First-principles data

According to RPBE, S_i diffusion in cubic nickel (Ni) (space group Fm-3m) (ferromagnetic, at the highest saddle for diffusion in three dimensions, S next to 6 Ni) has a QTAIM atomic charge q(S) of -0.52 e, a volume of the S atom's Bader basin of 12.0 Å3, a local magnetic moment on S of 0.01 μ_B and a total magnetic moment change ΔM with respect to the pristine host of -3.5 μ_B.